Calculated properties

When a pair made of an oxygen self-interstitial and antisite gallium on the zinc sublattice in monoclinic GaInO4Zn in P2/m, #10 (Ga and Zn ordered in rows, charge 0, spin 1/2, about C1 symmetry, nucleus: Zn with 6 O at 2.00 to 2.29 Å, 2.29 Å from the atom with the most spin) is calculated with DD-PBE0 on HSE06 geometries (remark: this charge is never the stable one), the C_Q(⁶⁷Zn) is -8.55 MHz and the net spin within the atom's Voronoi cell is 0.014 electrons.
When a pair made of a missing zinc atom and tin replacing zinc in wurtzite OZn (charge +2, spin 1, about Cs symmetry, nucleus: Zn with 4 O at 1.97 to 1.98 Å, 3.55 Å from the atom with the most spin, mean of 2 alike) is calculated with PBEsol on HSE06 geometries, the C_Q(⁶⁷Zn) is -0.63 MHz and the net spin within the atom's Voronoi cell is 0.005 electrons.